Computed values

gaseous Te(OH)⁻, singlet, anion of: hydroxotellurium | ωB97X-D3(BJ) | harmonic wavenumber of normal mode 1 of 3 in order of increasing frequency: 525 1/cm | harmonic wavenumber of normal mode 2 of 3 in order of increasing frequency: 945 1/cm | harmonic wavenumber of normal mode 3 of 3 in order of increasing frequency: 3901 1/cm
Si(100)-(2×1), with one OH and one H on each dimer, and every OH on the same side of the row, Hf atom (bonded to 4 Cl, and to 2 O of the surface) of intact adsorbed HfCl4, coverage 0.85 per nm² | PBEsol ΔSCF on r²SCAN+rVV10 geometries (remark: not checked against measurements; less sure, as electrons probably drifted into a level that the hole pulls down; less sure for a transition metal in a compound) | Hf 4f7/2 binding energy shift relative to Hf bonded to 4 Cl in gas-phase HfCl4: -2.57 eV
niobium arsenide in #109, isolated [100] nanowire with a diameter of 1.25 nm, made, 24 atoms/cell, cell formula Nb12As12 | DFT-r2SCAN (remark: partly reconstructed from the ideal cut; magnetic here, unlike the bulk, perhaps spuriously; functionals differ widely on its moments; its moments gain little, and may vanish with more k-points) | density of states at the Fermi level: 0.459 states/(eV atom)
gaseous In(OAc)3⁻, doublet, anion of: tris(acetato)indium | ωB97X-D3(BJ) | zero-point vibrational energy: 4.143 eV
amorphous InGaZnO4 generated with a cooling rate of 3 K/ps, O atom (neighbours Ga at 1.83 Å (which has 4 O), Zn at 1.89 Å (4 O), Ga at 2.00 Å (4 O), In at 2.65 Å (6 O); 2.06 Å from the defect) at an O vacancy (charge +2; the missing O was bonded to 2 Ga and 1 Zn; nearest metals Ga at 1.9 Å, Zn at 1.9 Å, Ga at 2.0 Å, Zn at 3.2 Å and Zn at 3.3 Å) | DFT-r2SCAN (remark: such values missed their lab check; a learned potential made the glass) | ¹⁷O quadrupolar coupling constant C_Q: 4.71 MHz | electric-field-gradient (EFG) asymmetry η: 0.63
the aqueous oxidation of the Si-H bond of Si(OH)2F-H by H2O2, 3 further explicit waters, etchant at 1 mol/L, multistep oxidation | LC-ωPBE-D3(BJ)/SMD//B3LYP-D4 (remark: this method missed its lab check; the change with temperature is unreliable) | log10 of the reaction rate per bond in 1/s from the Eyring equation at 80 °C with 1 M etchant: -6.5
amorphous In-Ga mixed oxide with a molar In-to-Ga ratio of 1:2, O atom (neighbours Ga at 1.86 Å (which has 3 O), Ga at 1.89 Å (4 O), In at 2.20 Å (6 O); 3.07 Å from the defect) at an O vacancy (charge +1; the missing O was bonded to 4 Ga; nearest metals Ga at 1.9 Å, Ga at 2.3 Å, Ga at 2.3 Å, Ga at 2.4 Å and Ga at 3.2 Å) | HSE06 on r²SCAN geometries (remark: not checked against measurements; a learned potential made the glass; this form is never the stable one in HSE06) | ¹⁷O isotropic hyperfine coupling constant: -30.3 MHz | ¹⁷O HFC tensor principal value of least magnitude: -17.9 MHz | intermediate-magnitude principal value of the ¹⁷O hyperfine tensor: -18.3 MHz | largest-magnitude ¹⁷O A-tensor principal component: -54.7 MHz
thermal atomic layer deposition of ruthenium on Ru(0001) with RuCp(CO)2Et followed by CH3CH2I and then H2, doses: 10 Pa for 2 s then 100 Pa for 10 s then 100 Pa for 10 s, with 5 s purges | a mean-field microkinetic model on optB88-vdW//rev-vdW-DF2 (worse than guessing on published processes) (remark: this model missed its lab check; the model has no sink for the precursor's carbon, so any that stays limits growth; self-limited growth, with solid C favoured) | net Ru loading per cycle at T = 400 °C: 0.59 atoms/nm²